Relaxed structures from a DFT study of WO2Cl2 adsorbed on Si-terminated tetragonal WSi2(112) precovered with 7.2 H per nm²

They can include metastable forms and reference structures, such as a clean host or a free molecule. Learned potentials proposed many of the starting structures, and made any amorphous part.

A slab (Cl2H9O2Si60W25), relaxed in rev-vdW-DF2 with the first 48 atoms held:
98
Lattice="12.8777 0 0 -3.2607 9.6582 0 0 0 27.5" pbc="T T F"
Si 3.079 3.092 6
Si 9.518 3.092 6
Si -0.154 6.311 6
Si 6.285 6.311 6
Si 3.051 9.531 6
Si 9.49 9.531 6
Si 5.51 2.3 6.67
Si 11.949 2.3 6.67
Si 2.276 5.519 6.67
Si 8.715 5.519 6.67
Si -0.957 8.739 6.67
Si 5.482 8.739 6.67
W 1.479 1.485 7.322
W 7.918 1.485 7.322
W 4.685 4.705 7.322
W 11.124 4.705 7.322
W 1.451 7.924 7.322
W 7.89 7.924 7.322
Si 3.887 0.671 7.973
Si 10.326 0.671 7.973
Si 0.654 3.89 7.973
Si 7.093 3.89 7.973
Si 3.86 7.109 7.973
Si 10.299 7.109 7.973
Si 3.085 3.098 8.643
Si 9.524 3.098 8.643
Si -0.148 6.317 8.643
Si 6.29 6.317 8.643
Si 3.057 9.537 8.643
Si 9.496 9.537 8.643
W 5.493 2.283 9.294
W 11.932 2.283 9.294
W 2.26 5.503 9.294
W 8.699 5.503 9.294
W -0.973 8.722 9.294
W 5.465 8.722 9.294
Si 1.462 1.468 9.946
Si 7.901 1.468 9.946
Si 4.668 4.688 9.946
Si 11.107 4.688 9.946
Si 1.435 7.907 9.946
Si 7.874 7.907 9.946
Si 3.893 0.676 10.616
Si 10.332 0.676 10.616
Si 0.66 3.896 10.616
Si 7.099 3.896 10.616
Si 3.866 7.115 10.616
Si 10.304 7.115 10.616
W 3.08 3.079 11.308
W 9.51 3.09 11.314
W -0.158 6.306 11.303
W 6.279 6.302 11.302
W 3.045 9.528 11.306
W 9.489 9.516 11.301
Si 5.497 2.296 11.89
Si 11.942 2.288 11.89
Si 2.269 5.505 11.892
Si 8.697 5.513 11.883
Si -0.976 8.738 11.903
Si 5.463 8.735 11.891
Si 11.129 4.664 12.733
Si 1.482 7.91 12.7
Si 7.867 7.897 12.727
Si 1.488 1.454 12.774
Si 7.914 1.467 12.775
Si 4.683 4.677 12.77
W 10.333 0.68 13.222
W 0.673 3.899 13.224
W 3.866 7.122 13.232
W 3.905 0.683 13.254
W 7.103 3.918 13.257
W 10.314 7.13 13.285
Si 3.098 3.033 13.894
Si 9.571 3.013 13.902
Si -0.087 6.215 13.886
Si 6.283 6.279 13.886
Si 3.083 9.475 13.889
Si 9.458 9.524 13.872
Si -0.683 2.147 14.526
Si 5.778 2.113 14.524
Si 2.554 5.317 14.523
Si 8.917 5.267 14.482
Si -0.542 8.507 14.492
Si 5.732 8.564 14.521
H 10.258 0.384 14.947
H 3.825 0.377 14.997
H 0.58 3.612 14.951
H 6.98 3.707 14.99
H 3.771 6.851 14.962
W 10.268 7.175 15.826
H 5.652 2.114 16.017
H 12.052 2.134 16.015
H 2.399 5.327 16.014
H 5.564 8.589 16.008
O 8.997 5.711 16.09
O -1.115 8.403 16.068
Cl -1.084 5.598 16.662
Cl 8.769 8.635 16.786

A slab (Cl2H9O2Si60W25), relaxed in rev-vdW-DF2 with the first 48 atoms held:
98
Lattice="12.8777 0 0 -3.2607 9.6582 0 0 0 27.5" pbc="T T F"
Si 3.079 3.092 6
Si 9.518 3.092 6
Si -0.154 6.311 6
Si 6.285 6.311 6
Si 3.051 9.531 6
Si 9.49 9.531 6
Si 5.51 2.3 6.67
Si 11.949 2.3 6.67
Si 2.276 5.519 6.67
Si 8.715 5.519 6.67
Si -0.957 8.739 6.67
Si 5.482 8.739 6.67
W 1.479 1.485 7.322
W 7.918 1.485 7.322
W 4.685 4.705 7.322
W 11.124 4.705 7.322
W 1.451 7.924 7.322
W 7.89 7.924 7.322
Si 3.887 0.671 7.973
Si 10.326 0.671 7.973
Si 0.654 3.89 7.973
Si 7.093 3.89 7.973
Si 3.86 7.109 7.973
Si 10.299 7.109 7.973
Si 3.085 3.098 8.643
Si 9.524 3.098 8.643
Si -0.148 6.317 8.643
Si 6.29 6.317 8.643
Si 3.057 9.537 8.643
Si 9.496 9.537 8.643
W 5.493 2.283 9.294
W 11.932 2.283 9.294
W 2.26 5.503 9.294
W 8.699 5.503 9.294
W -0.973 8.722 9.294
W 5.465 8.722 9.294
Si 1.462 1.468 9.946
Si 7.901 1.468 9.946
Si 4.668 4.688 9.946
Si 11.107 4.688 9.946
Si 1.435 7.907 9.946
Si 7.874 7.907 9.946
Si 3.893 0.676 10.616
Si 10.332 0.676 10.616
Si 0.66 3.896 10.616
Si 7.099 3.896 10.616
Si 3.866 7.115 10.616
Si 10.304 7.115 10.616
W 3.108 3.077 11.299
W 9.494 3.092 11.304
W -0.169 6.33 11.293
W 6.272 6.301 11.309
W 3.045 9.527 11.316
W 9.491 9.516 11.331
Si 5.508 2.284 11.887
Si 11.946 2.275 11.924
Si 2.263 5.508 11.883
Si 8.708 5.495 11.888
Si -0.995 8.749 11.93
Si 5.467 8.729 11.892
Si 1.493 1.502 12.655
Si 4.665 4.682 12.743
Si 11.099 4.688 12.693
Si 1.466 7.914 12.668
Si 7.814 7.902 12.696
Si 7.897 1.492 12.77
W 0.671 3.905 13.118
W 10.336 0.682 13.226
W 3.91 0.681 13.259
W 7.113 3.9 13.275
W 3.844 7.107 13.253
W 10.302 7.135 13.297
Si 3.002 3.051 13.889
Si 9.486 3.087 13.897
Si -0.108 6.189 13.867
Si 6.173 6.363 13.897
Si 3.013 9.542 13.895
Si 9.324 9.486 13.925
Si 5.372 2.511 14.531
Si 11.775 2.696 14.549
Si 2.399 5.398 14.524
Si 8.413 5.775 14.483
Si -0.511 8.463 14.498
Si 5.299 9.025 14.531
H 0.751 0.73 14.588
H 3.622 0.485 14.994
H 10.104 0.553 14.958
H 6.916 3.807 15.01
H 3.535 7.064 14.974
W 10.266 7.182 15.836
H 5.35 2.395 16.025
H 11.781 2.432 16.03
H 2.305 5.37 16.021
H 5.307 8.867 16.02
O 8.734 5.996 16.106
O -1.05 8.324 16.082
Cl -1.306 5.458 16.671
Cl 8.952 8.861 16.764

A slab (Cl2H9O2Si60W25), relaxed in rev-vdW-DF2 with the first 48 atoms held:
98
Lattice="12.8777 0 0 -3.2607 9.6582 0 0 0 27.5" pbc="T T F"
Si 3.079 3.092 6
Si 9.518 3.092 6
Si -0.154 6.311 6
Si 6.285 6.311 6
Si 3.051 9.531 6
Si 9.49 9.531 6
Si 5.51 2.3 6.67
Si 11.949 2.3 6.67
Si 2.276 5.519 6.67
Si 8.715 5.519 6.67
Si -0.957 8.739 6.67
Si 5.482 8.739 6.67
W 1.479 1.485 7.322
W 7.918 1.485 7.322
W 4.685 4.705 7.322
W 11.124 4.705 7.322
W 1.451 7.924 7.322
W 7.89 7.924 7.322
Si 3.887 0.671 7.973
Si 10.326 0.671 7.973
Si 0.654 3.89 7.973
Si 7.093 3.89 7.973
Si 3.86 7.109 7.973
Si 10.299 7.109 7.973
Si 3.085 3.098 8.643
Si 9.524 3.098 8.643
Si -0.148 6.317 8.643
Si 6.29 6.317 8.643
Si 3.057 9.537 8.643
Si 9.496 9.537 8.643
W 5.493 2.283 9.294
W 11.932 2.283 9.294
W 2.26 5.503 9.294
W 8.699 5.503 9.294
W -0.973 8.722 9.294
W 5.465 8.722 9.294
Si 1.462 1.468 9.946
Si 7.901 1.468 9.946
Si 4.668 4.688 9.946
Si 11.107 4.688 9.946
Si 1.435 7.907 9.946
Si 7.874 7.907 9.946
Si 3.893 0.676 10.616
Si 10.332 0.676 10.616
Si 0.66 3.896 10.616
Si 7.099 3.896 10.616
Si 3.866 7.115 10.616
Si 10.304 7.115 10.616
W 3.092 3.103 11.27
W 9.513 3.086 11.281
W -0.145 6.314 11.266
W 6.279 6.312 11.286
W 3.07 9.524 11.28
W 9.476 9.538 11.275
Si 5.509 2.303 11.89
Si 11.943 2.29 11.884
Si 2.274 5.518 11.887
Si 8.704 5.514 11.893
Si -0.954 8.733 11.881
Si 5.468 8.742 11.898
Si 11.12 4.686 12.746
Si 1.458 1.464 12.781
Si 7.912 1.456 12.811
Si 4.66 4.672 12.804
Si 1.416 7.9 12.806
Si 7.902 7.902 12.766
W 3.895 0.683 13.128
W 0.666 3.902 13.127
W 10.325 7.124 13.139
W 10.362 0.696 13.241
W 7.113 3.911 13.237
W 3.866 7.125 13.235
Si 3.054 3.036 13.888
Si 9.533 3.066 13.888
Si -0.192 6.264 13.887
Si 6.309 6.262 13.871
Si 3.023 9.495 13.888
Si 9.51 9.483 13.89
Si 5.651 2.176 14.507
Si -0.775 2.296 14.506
Si 8.991 5.411 14.52
Si 2.315 5.474 14.492
Si 5.739 8.553 14.498
Si -0.893 8.761 14.495
H 10.14 0.451 14.96
H 6.966 3.644 14.959
H 3.797 6.865 14.962
H 5.551 2.181 16.004
H 12.015 2.236 16.012
H 8.849 5.391 16.021
H 2.267 5.452 15.993
H 5.594 8.558 15.991
H -0.935 8.703 16.003
O 8.711 2.286 16.524
O 7.34 0.426 18.018
W 8.693 1.47 18.035
Cl 10.587 0.265 18.25
Cl 8.435 2.993 19.677

A slab (Cl2H9O2Si60W25), relaxed in rev-vdW-DF2 with the first 48 atoms held:
98
Lattice="12.8777 0 0 -3.2607 9.6582 0 0 0 27.5" pbc="T T F"
Si 3.079 3.092 6
Si 9.518 3.092 6
Si -0.154 6.311 6
Si 6.285 6.311 6
Si 3.051 9.531 6
Si 9.49 9.531 6
Si 5.51 2.3 6.67
Si 11.949 2.3 6.67
Si 2.276 5.519 6.67
Si 8.715 5.519 6.67
Si -0.957 8.739 6.67
Si 5.482 8.739 6.67
W 1.479 1.485 7.322
W 7.918 1.485 7.322
W 4.685 4.705 7.322
W 11.124 4.705 7.322
W 1.451 7.924 7.322
W 7.89 7.924 7.322
Si 3.887 0.671 7.973
Si 10.326 0.671 7.973
Si 0.654 3.89 7.973
Si 7.093 3.89 7.973
Si 3.86 7.109 7.973
Si 10.299 7.109 7.973
Si 3.085 3.098 8.643
Si 9.524 3.098 8.643
Si -0.148 6.317 8.643
Si 6.29 6.317 8.643
Si 3.057 9.537 8.643
Si 9.496 9.537 8.643
W 5.493 2.283 9.294
W 11.932 2.283 9.294
W 2.26 5.503 9.294
W 8.699 5.503 9.294
W -0.973 8.722 9.294
W 5.465 8.722 9.294
Si 1.462 1.468 9.946
Si 7.901 1.468 9.946
Si 4.668 4.688 9.946
Si 11.107 4.688 9.946
Si 1.435 7.907 9.946
Si 7.874 7.907 9.946
Si 3.893 0.676 10.616
Si 10.332 0.676 10.616
Si 0.66 3.896 10.616
Si 7.099 3.896 10.616
Si 3.866 7.115 10.616
Si 10.304 7.115 10.616
W 3.093 3.103 11.269
W 9.512 3.085 11.283
W -0.145 6.314 11.266
W 6.28 6.312 11.289
W 3.07 9.524 11.278
W 9.476 9.539 11.275
Si 5.509 2.303 11.89
Si 11.943 2.29 11.887
Si 2.276 5.516 11.888
Si 8.704 5.516 11.895
Si -0.955 8.732 11.883
Si 5.468 8.743 11.902
Si 11.125 4.689 12.745
Si 1.458 1.463 12.781
Si 7.906 1.452 12.813
Si 4.661 4.673 12.808
Si 1.416 7.899 12.8
Si 7.902 7.904 12.763
W 3.892 0.681 13.127
W 0.668 3.901 13.127
W 10.325 7.126 13.139
W 10.359 0.697 13.245
W 7.114 3.908 13.246
W 3.864 7.124 13.235
Si 3.053 3.039 13.887
Si 9.543 3.069 13.874
Si -0.191 6.267 13.891
Si 6.307 6.26 13.877
Si 3.016 9.495 13.884
Si 9.508 9.482 13.891
Si 5.629 2.184 14.504
Si -0.75 2.278 14.51
Si 9.014 5.402 14.516
Si 2.299 5.488 14.492
Si 5.74 8.55 14.507
Si -0.894 8.762 14.498
H 10.128 0.456 14.965
H 6.99 3.648 14.972
H 3.794 6.871 14.963
H 5.546 2.179 16.002
H 12.032 2.217 16.013
H 8.882 5.367 16.017
H 2.259 5.459 15.993
H 5.586 8.571 15.997
H -0.943 8.708 16.004
O 10.171 7.023 18.221
Cl 6.927 6.78 18.261
O 9.204 4.551 18.921
W 8.944 6.23 19.109
Cl 9.159 6.764 21.289

A slab (H9Si60W24), relaxed in rev-vdW-DF2 with the first 48 atoms held:
93
Lattice="12.8777 0 0 -3.2607 9.6582 0 0 0 27.5" pbc="T T F"
Si 3.079 3.092 6
Si 9.518 3.092 6
Si -0.154 6.311 6
Si 6.285 6.311 6
Si 3.051 9.531 6
Si 9.49 9.531 6
Si 5.51 2.3 6.67
Si 11.949 2.3 6.67
Si 2.276 5.519 6.67
Si 8.715 5.519 6.67
Si -0.957 8.739 6.67
Si 5.482 8.739 6.67
W 1.479 1.485 7.322
W 7.918 1.485 7.322
W 4.685 4.705 7.322
W 11.124 4.705 7.322
W 1.451 7.924 7.322
W 7.89 7.924 7.322
Si 3.887 0.671 7.973
Si 10.326 0.671 7.973
Si 0.654 3.89 7.973
Si 7.093 3.89 7.973
Si 3.86 7.109 7.973
Si 10.299 7.109 7.973
Si 3.085 3.098 8.643
Si 9.524 3.098 8.643
Si -0.148 6.317 8.643
Si 6.29 6.317 8.643
Si 3.057 9.537 8.643
Si 9.496 9.537 8.643
W 5.493 2.283 9.294
W 11.932 2.283 9.294
W 2.26 5.503 9.294
W 8.699 5.503 9.294
W -0.973 8.722 9.294
W 5.465 8.722 9.294
Si 1.462 1.468 9.946
Si 7.901 1.468 9.946
Si 4.668 4.688 9.946
Si 11.107 4.688 9.946
Si 1.435 7.907 9.946
Si 7.874 7.907 9.946
Si 3.893 0.676 10.616
Si 10.332 0.676 10.616
Si 0.66 3.896 10.616
Si 7.099 3.896 10.616
Si 3.866 7.115 10.616
Si 10.304 7.115 10.616
W 3.081 3.084 11.306
W 9.511 3.076 11.299
W -0.152 6.298 11.302
W 6.281 6.305 11.3
W 3.042 9.526 11.305
W 9.479 9.535 11.289
Si -0.987 8.755 11.835
Si 5.503 2.301 11.891
Si 11.935 2.29 11.891
Si 2.271 5.509 11.893
Si 8.697 5.517 11.882
Si 5.47 8.732 11.892
Si 11.123 4.659 12.727
Si 1.473 1.468 12.775
Si 7.919 1.459 12.761
Si 4.694 4.681 12.765
Si 1.472 7.88 12.754
Si 7.884 7.9 12.759
W 10.336 0.685 13.231
W 0.669 3.905 13.235
W 7.121 3.91 13.245
W 3.878 7.123 13.231
W 10.317 7.137 13.169
W 3.905 0.7 13.261
Si 3.103 3.043 13.898
Si 9.545 3.018 13.903
Si -0.143 6.199 13.915
Si 6.304 6.259 13.89
Si 3.076 9.472 13.888
Si 9.497 9.484 13.883
Si -0.669 8.488 14.246
Si 9.08 5.358 14.372
Si -0.674 2.118 14.511
Si 5.804 2.106 14.521
Si 2.561 5.328 14.514
Si 5.753 8.542 14.513
H 3.941 0.429 15.006
H 10.246 0.401 14.958
H 0.604 3.579 14.957
H 7.013 3.633 14.975
H 3.786 6.85 14.96
H 5.666 2.112 16.015
H 12.066 2.116 16.004
H 2.402 5.344 16.005
H 5.608 8.558 16.006
